## TiI₄ on the bare ruthenium (0001) surface, adsorbed as the whole molecule, 0.99 per square nanometre
r2SCAN+rVV10 results
remark: partly dissociated, with a bond stretched by over 18%; at best metastable, as a reacted form is lower in r2SCAN+rVV10
energy cost of deforming the surface to its adsorbed geometry: 0.14 eV
adsorbate deformation energy: 3.41 eV
adsorbate-surface interaction energy relative to the deformed fragments: -9.38 eV
nonlocal dispersion contribution to the adsorption energy: -1.25 eV
change in zero-point vibrational energy on adsorption: 0.00 eV
largest harmonic wavenumber of the adsorbed species: 300 cm-1

## O at the [1-10] Σ19 (116) symmetric tilt grain boundary in bcc Mo, A = 0.61 nm² per solute
DFT (r2SCAN) results
remark: not checked against measurements
free-surface segregation energy of an interstitial solute in bulk molybdenum (Mo), solute at its post-cleavage position without relocation (negative if favourable): -3.80 eV

## gas-phase ion-pair formation e⁻ + SnMe(CF3) → SnMe⁺ + CF3⁻ + e⁻
B2GP-PLYP-D3(BJ)//ωB97X-D3(BJ) results
remark: not checked against measurements
thermochemical threshold Eth(0 K): 7.50 eV

## Cu on Ta's site in amorphous Ta2N, mean over sites
RPBE on r2SCAN geometries results
remark: not checked against measurements; a learned potential made the glass
substitution energy relative to bulk Cu and bulk Ta: 1.45 eV

## dehydrated amorphous SiO₂ with strained, exposed Si sites and 1.4 free OH/nm², surface O atom (bonded to Si, and to Si of the adsorbate; 0.9 Å below the adsorbate-free surface's top heavy atom) beside reacted SiHMe3 (split into C3H9Si (on O) and H (on Si)), at a coverage of 0.69/nm²
r2SCAN+rVV10 results
remark: one small patch, and a learned potential made the glass; the surface is metastable, as it has a lower form; other products may be lower
O–Si bond length: 1.60 Å
O–Si bond length to the adsorbate: 1.65 Å

## reaction Ni(acac)2* + H* → Ni(acac)* + Hacac* on Ni/Si-terminated NiSi(111), Hacac: acetylacetone (enol), acac: acetylacetonate
RPBE//rev-vdW-DF2 results
remark: this method puts whole depositions too far uphill; an adsorbed state has a lower form, perhaps behind a barrier
surface reaction energy ΔE, each adsorbate in its own cell: -1.19 eV

## beta-Si₃N₄ (0001) surface, 6.0 NH₂/nm² + 6.0 NH/nm², reaction N-Ta(NMe2)4* + NH3 → N-Ta(NH2)(NMe2)3* + HNMe2 (co-reactant's ligand exchange; following N-H* + Ta(NMe2)5 → N-Ta(NMe2)4* + HNMe2; the grafted Ta is bonded to one NH of the surface), 1.50 nm² surface cell
RPBE//r2SCAN+rVV10 results
remark: r2SCAN+rVV10 missed its lab check on barriers
activation energy with respect to the adsorbed reactant: 1.28 eV
ΔE‡ measured from the infinitely separated reactants: 1.36 eV
activation energy of the reverse reaction starting from the adsorbed products: 0.97 eV
overall activation energy, largest rise from any state to a later one, with desorption included: 1.36 eV

## low-density non-crystalline InGaZnO₄ (mass density 4.75 g/cm³), Zn atom (bonded to 3 O; 3.28 Å from the defect) at an O vacancy (charge +2; the missing O was bonded to 1 In and 2 Ga; nearest metals In at 2.5 Å, Ga at 2.6 Å, Ga at 2.8 Å, Zn at 3.3 Å and Zn at 3.3 Å)
LAK on r2SCAN geometries results
remark: such values missed their lab check; a learned potential made the glass
⁶⁷Zn NQCC (C_Q): 52.2 MHz

## MoO₂(NH)Br₂* + H* → MoO₂(NH)Br* + HBr* on the Mo/N-terminated β-Mo₂N(001) surface
harmonic transition-state theory on optB88-vdW//rev-vdW-DF2 results
remark: the same calculation in rev-vdW-DF2 missed its lab check on barriers; the program warned about an electronic state; close to its periodic image, so may depend on the cell's size; only an estimate, as no saddle converged
base-10 logarithm of the per-site reverse rate constant in s⁻¹ at 300 °C and unit coverages: 7.1

## GaN [P6₃mc, no. 186], wurtzite, (11-20)[0001] shear, all other stress components relaxed
RPBE results
Cauchy shear stress at 21% shear strain: 17.3 GPa
Cauchy shear stress at 24.5% shear strain: 19.7 GPa
Cauchy shear stress at 28% shear strain: 21.8 GPa
Cauchy shear stress at 31.5% shear strain: 23.6 GPa

## Rh2 cluster adsorbed on the bare theta-TaN(0001) surface with Ta termination, most favorable adsorption geometry found, cluster unreacted with the surface
r2SCAN+rVV10 results
remark: this method missed its lab check; the program warned about an electronic state; the slab's magnetism may be an artefact
binding energy per atom relative to isolated adatoms (positive = bound): -0.06 eV
detachment energy of one atom to an isolated adatom: -0.13 eV
E_form per atom (vs. bulk metal): -0.90 eV
Eb = (E_slab + n E_atom − E_cluster/slab)/n: 6.69 eV

## dissociative electron attachment to gas-phase POI₂ yielding I⁻ and POI
ωB97M-V//ωB97X-D3(BJ) results
remark: not checked against measurements
thermochemical threshold Eth(0 K): -2.47 eV